Simulation summary

BaS2O6 (space group R3) was studied in LDA, where its atomic volume equals 17 Å³/atom.

AlCu₂Ta (space group P4/mmm) was studied in PET-OMat-S (machine-learned potential), where its atomic volume equals 14 Å³/atom.

Within N12, Hg₂MgO₃ (space group Immm) is found to have a mean density of states in a window of roughly ±0.2 eV centred on EF of 0.181 states/eV per atom.

Sn2GeSi9 (space group P3m1) was studied in LDA, where its mean density of states in a window of roughly ±0.4 eV centred on EF equals 0.111 states/eV per atom.